Calculated properties

crystal; space group; theory; bulk modulus [GPa]
Mg3HgS4; #31; DFT (r2SCAN); 59
Zr3AsTe3; #11; r2SCAN+rVV10; 61